monoclinic MgGeO2(OH)2 [Pm, no. 6]; HSE06+D3; average volume per atom 7.7 Å³/atom